Simulation summary

| crystal | symmetry | functional | ionization energy (G0W0) [eV] | EA (G0W0) [eV] |
|---|---|---|---|---|
| (0001)-oriented MoSe<sub>6</sub>TaTlW surface | P-6 | band alignment in G0W0 (on r2SCAN's bands) | 4.22 | 2.91 |